First-principles data

r2SCAN meta-GGA gives Zr3Re5Os in R-3 a ΔHf of -0.4 eV atom⁻¹. r2SCAN meta-GGA predicts that MgCr3Se4 in I4/mmm (remark: the magnetic order is undecided) has a total magnetic moment per atom of 0.5 μ_B/atom. HSEsol gives LiCuCdSiS4 in I-4 a V/N of 19 Å³ per atom. r2SCAN meta-GGA predicts that Zr6N5 in C2/m has an elongation of the equilibrium morphology of 1.02, a flatness of the equilibrium crystal habit of 1, an area fraction of the dominant facet family in the Wulff shape of 67 %, a weighted surface energy of the Wulff shape of 1.58 J m⁻², a formation energy of a 5 nm nanoparticle of -1.609 eV atom⁻¹ and a Wadell sphericity of the Wulff polyhedron of 0.81. vdW-DF3-opt2 gives Ta3TeBr7 in P3m1 a V/N of 27 Å³ per atom. r2SCAN meta-GGA gives AgGa11O12F12 in C2 a total magnetic moment per atom of 0.0 μ_B/atom. r2SCAN meta-GGA predicts that Ba13Ta16O48 in Fm-3m has a modulus of rigidity of 113 GPa and a tensile modulus of 284 GPa. r2SCAN meta-GGA predicts that NaSr2Y3Ag3Te9 in Pnma has a V/N of 31 Å³ per atom. GGA-PBEsol gives the (110) surface of Pt2GaO6 in P42/mnm a surface energy per unit area of 1.4 J m⁻². r2SCAN meta-GGA gives a (01-12)-oriented surface of LaAgO2 in R-3m (against: InP) an ionisation energy I at the semilocal level of 5.18 eV and a semilocal EA of 1.87 eV. r2SCAN meta-GGA gives a (001)-oriented surface of KW5ReAsTe7 in P1 an adsorption energy of intact CH4 (r²SCAN) of -0.12 eV. the study of adsorption in HSE06+D4 (starting from r2SCAN's structures) gives a (01-12)-oriented surface of Ti3C2N in P-3m1 a ΔE_ads of H (HSE06-D4) of -0.26 eV. r2SCAN meta-GGA predicts that PaSi4N7 in F-43m has a V/N of 13 Å³ per atom. r2SCAN meta-GGA predicts that a (100)-oriented surface of ZnBe3Te4 in Pmn2_1 has a surface energy per unit area of 0.3 J m⁻². r2SCAN+rVV10 gives Na8(O2)(OH)6 in P-1 a V/N of 10 Å³ per atom. r2SCAN meta-GGA gives BaPd2Si2 in P4/nmm a ρ of 6.43 g/cm3, a cohesive energy of 4.57 eV atom⁻¹ and an electronic DOS g(EF) of 0.455 per eV per atom. r2SCAN+rVV10 predicts that RaSe3S4 in P3 has a V/N of 29 Å³ per atom. r2SCAN meta-GGA gives Ir2Si in Fm-3m a theoretical Eg of 0.0 eV. r2SCAN meta-GGA predicts that a (110)-oriented surface of Pt4InGe3 in Cmc2_1 has a surface energy per unit area of 1.1 J m⁻². r2SCAN meta-GGA gives the (110) surface of Ni2ZnAl in Fm-3m (no spin) an E_vac − EF of 4.9 eV. r2SCAN+U gives CaMnGeO4 in P2_1/c a ρ of 4.30 g/cm3 and an energy relative to competing phases of 57 meV per atom. r2SCAN+rVV10 predicts that Rb4Mg2S5 in P1 has a ρ of 2.75 g/cm3, an energy relative to competing phases of 50 meV per atom and a cohesive energy of 3.38 eV atom⁻¹. r2SCAN+rVV10 predicts that the (010) surface of Mg3Zn12GeF32 in Cmmm has a surface energy per unit area of 0.7 J m⁻². r2SCAN meta-GGA gives the (101) surface of ZnGaAl2SiN5 in P21 a surface energy per unit area of 1.9 J m⁻².